{"formula": "W6Ag", "case": "(110) film, about 8 Å thick ({521} on the underlying cubic axes), with Re for the outermost W", "xc": "HSE06", "work function φ [eV]": 4.36}